crystal	theory	ΔEST (singlet minus triplet) [kJ mol⁻¹]
gaseous RhCl2F	r²SCAN-D4//ωB97X-D3(BJ)	41.1